Calculated properties

Calculations on ordered AlP$_{0.5}$As$_{0.5}$ (space group R3m) with SCAN yield a calculated bandgap energy of 1.70 eV.
With PET-OMat-S (machine-learned potential), we obtain for AlGe$_3$C$_3$N (space group Pm) a bulk elastic modulus of 165 GPa.
Calculations on half-Heusler HfPtGe (space group F-43m) with DFT (LDA) yield a hole effective mass (harmonic mean over directions) of 0.355 m0.
With PET-OMat-S (machine-learned potential), we obtain for Sr$_3$Ag$_2$Zn$_2$P$_4$ (space group P-3m1) a volume per atom of 22.7 Å^3/atom.